Computed values

Crystal; Symmetry; System; Functional; Remark; Result
CaCo6Sb4 (calcium cobalt antimonide); P-6m2; neutral Co vacancy (V_Co) (11-fold site), supercell of 33 atoms; vdW-DF-cx; -; "density of states within about 0.4 eV of the Fermi level 0.962 states/eV per atom; spin polarisation near the Fermi level -14.98 %; net spin moment of the cell 4.47 μB; largest spin moment on one atom 0.654 μB"
Hf2N2O; P2_1/m; -; DFT-HSE06; -; calculated band gap 2.29 eV
ScHfZr2N (scandium hafnium zirconium nitride); P2/m; W on the Sc site (W_Sc), 1-in-6 replacement; DFT-PBEsol; -; substitution energy 0.52 eV
SrSbAsO6; P312; neutral O interstitial (O_i), relative to the pure elements, supercell of 27 atoms; MACE-MPA-0 (machine-learned potential); -; defect formation energy 1.57 eV
Y3AsS2; Immm; -; DFT-PBEsol; -; density of states within about 0.4 eV of the Fermi level 0.363 states/eV per atom
Ca3ZnO4; Pmn21; neutral O vacancy (site 2 of 3), 32-atom cell, from the pure elements; r2SCAN+D4; -; defect formation energy 5.60 eV
zinc metagermanate ilmenite; -; Te on the Ge site (Te_Ge), 1-in-8 replacement; DFT-HSE06; -; "lattice constant a 5.046 Å; lattice constant c 13.92 Å; mean distance from the doped site to its 6 nearest neighbours 2.126 Å; change in volume per atom 3.523 %"
intermetallic Rh4NiIn5; P4/mmm; (1 1 0)-oriented surface, thickness t = 8.8 Å; DFT (LDA); -; work function 4.66 eV
Pt6Zn2Pb3Sb (platinum zinc lead antimonide); Pm; -; DFT-r2SCAN; -; energy of formation -0.37 eV/atom
ScSb; P63/mmc; neutral Sb interstitial, 32-atom cell; DFT-r2SCAN; -; largest shift of a host atom 0.423 Å
intermetallic La2Ni4InGa3; P-4m2; neutral Ga on the La site (Ga_La), relative to the pure elements, supercell of 30 atoms; r2SCAN+rVV10+SOC; doubtful: it includes the strain energy of another functional's geometry; defect formation energy 3.26 eV
ordered ScTe0.375Se0.625; Imm2; -; PET-MAD-S 1.6 (machine-learned potential); -; "shear modulus (Hill average) 40.21 GPa; Young's modulus (Hill average) 102.9 GPa; highest zone-centre vibration of the computed cell 249.8 cm⁻¹; energy of mixing from ScTe and ScSe in the P63/mmc structure 43.55 meV/atom; Poisson's ratio (Hill average) 0.280; longitudinal speed of sound in a polycrystal 4.980 km/s"
intermetallic Pt4Ni3Ga; I4/mmm; (1 0 0)-oriented surface, thickness t = 9.6 Å; DFT-PBEsol; -; surface energy 2.24 J/m2
intermetallic Zr4Ti4CuAg3; Cm; -; vdW-DF-C09; doubtful: it includes the strain energy of another functional's geometry; energy of mixing from ZrTiAg and ZrTiCu in the I4mm structure 14.75 meV/atom
intermetallic Rh2Sn3Pb; Fmm2; -; CHGNet 0.3.0 (machine-learned potential); -; volume 21.2 Å³/atom
intermetallic PtPd8Sn2; Immm; (0 0 1)-oriented surface, thickness t = 5.9 Å; DFT-r2SCAN; -; surface energy 1.45 J/m2